Calculations on a neutral N monovacancy in a sheet of AlN (32-atom cell) with DFT (r2SCAN) yield a total spin magnetic moment of the cell of 1 μ_B and a highest spin magnetic moment among all atomic sites of 0.010 μ_B.
Calculations on a neutral C self-interstitial in graphite (C) (space group P6$_{3}$/mmc) (48-atom cell) with hybrid DFT (HSE06) (remark: doubtful) yield a total spin magnetic moment of the cell of 0.500 μ_B and a highest spin magnetic moment among all atomic sites of 0.074 μ_B.
Calculations on V substituting for Si (site 2 of 2) in ZrSiC2 (space group P3m1) (1 in 8) with DFT-PBE yield a total spin magnetic moment of the cell of 0.999 μ_B and a highest spin magnetic moment among all atomic sites of 0.116 μ_B.
Calculations on S-site P (site 4 of 5) in Mg$_{3}$Zn$_{3}$S$_{5}$Se (space group P3m1) (5% P) with DFT-PBE (remark: doubtful: the moment doesn't fit the electron count, so bands are partly filled on this k-mesh) yield a total spin magnetic moment of the cell of 0.779 μ_B and a highest spin magnetic moment among all atomic sites of 0.250 μ_B.
Calculations on a neutral O monovacancy (3-fold site) in Ba$_{2}$CoO$_{4}$ (space group Pnma) (28-atom cell) with DFT (r2SCAN) (remark: not the ground state) yield a total spin magnetic moment of the cell of 18 μ_B and a highest spin magnetic moment among all atomic sites of 2.852 μ_B.
With DFT-PBEsol, we obtain for W substituting for Ta in ferroelectric LiTaO3 (space group R3c) (1 in 8) (remark: doubtful) a total spin magnetic moment of the cell of 0.333 μ_B and a highest spin magnetic moment among all atomic sites of 0.180 μ_B.
Calculations on a neutral Mo monovacancy in ordered W$_{0.75}$Mo$_{0.25}$S$_{2}$ (space group P-6m2) (48-atom cell) with DFT-PBEsol (remark: doubtful: the moment doesn't fit the electron count, so bands are partly filled on this k-mesh) yield a total spin magnetic moment of the cell of 1.763 μ_B and a highest spin magnetic moment among all atomic sites of 0.296 μ_B.
Calculations on neutral Li at an interstitial site in NaFeF$_{3}$ (space group Cmcm) (30-atom cell) with DFT-PBE yield a total spin magnetic moment of the cell of 23 μ_B and a highest spin magnetic moment among all atomic sites of 3.284 μ_B.
Calculations on N-site C (site 4 of 4) in Sc$_{2}$InN$_{3}$ (space group C2/m) (8.33% C) with LAK yield a total spin magnetic moment of the cell of 1 μ_B and a highest spin magnetic moment among all atomic sites of 0.274 μ_B.
With DFT-PBE, we obtain for a neutral O vacancy (6-fold site) in Sr2ScVO6 (space group I4/m) (30-atom cell) a total spin magnetic moment of the cell of 2 μ_B and a highest spin magnetic moment among all atomic sites of 0.654 μ_B.
With r2SCAN+D3(BJ), we obtain for O-site P (4-fold site) in hexagonal La$_{2}$O$_{3}$ (1 in 18) a total spin magnetic moment of the cell of 1 μ_B and a highest spin magnetic moment among all atomic sites of 0.451 μ_B.
With DFT-PBEsol, we obtain for a neutral Mg-on-Si antisite in ordered MgSn$_{0.5}$Si$_{0.5}$N$_{2}$ (space group C2) (32-atom cell) (remark: doubtful) a total spin magnetic moment of the cell of 2 μ_B.
With DFT-PBE, we obtain for Ga substituting for Zn in HgZnSeTe (space group R3m) (1 in 7) (remark: doubtful: the moment doesn't fit the electron count, so bands are partly filled on this k-mesh) a total spin magnetic moment of the cell of 0.774 μ_B and a highest spin magnetic moment among all atomic sites of 0.149 μ_B.
Calculations on a neutral As vacancy (site 2 of 5) in Ga6PAs5 (space group P3m1) (36-atom cell) with DFT (r2SCAN) (remark: doubtful: the moment doesn't fit the electron count, so bands are partly filled on this k-mesh) yield a total spin magnetic moment of the cell of 0.870 μ_B and a highest spin magnetic moment among all atomic sites of 0.091 μ_B.
With DFT-PBE, we obtain for substitutional P (site 2 of 4) in Si (space group I-43m) (4.35% P) (remark: doubtful) a total spin magnetic moment of the cell of 0.430 μ_B and a highest spin magnetic moment among all atomic sites of 0.009 μ_B.
With DFT (LDA), we obtain for P-site O (next to 2 Al and 2 Ga) in AlGa$_{2}$P$_{2}$As (space group Imm2) (1 in 10) (remark: doubtful) a total spin magnetic moment of the cell of 0.332 μ_B and a highest spin magnetic moment among all atomic sites of 0.081 μ_B.